{"formula": "NV defect (q = −1) in 3C-SiC with strain components of −1.8%, −1.8% and −1.8% and isotopic fractions of 3.55% carbon-13 and 1.2% silicon-29", "xc": "PBE (216 sites) and PyCCE", "contact coupling a of ¹³C at C1 [MHz]": 66.4, "nuclear memories per centre": 0.569, "Ramsey time T2* [µs]": 0.878}
{"formula": "NV⁻ in 3C-SiC at (−1.5, −1.5, 0)% strain, 3% ¹³C and 6% ²⁹Si", "xc": "PBE (216 sites) and PyCCE", "contact coupling a of ¹³C at C1 [MHz]": 61.4, "nuclear memories per centre": 1.03, "Ramsey time T2* [µs]": 0.435, "Hahn-echo time T2 [ms]": 0.959}
{"formula": "NV⁻ in diamond with side Si+Si+Si at (−1, −1, 0)% strain, 0.5% ¹³C and 10% ²⁹Si", "xc": "PBE (216 sites) and PyCCE", "contact coupling a of ¹³C at C1 [MHz]": 150, "nuclear memories per centre": 0.429, "Ramsey time T2* [µs]": 3.55, "Hahn-echo time T2 [ms]": 1.88}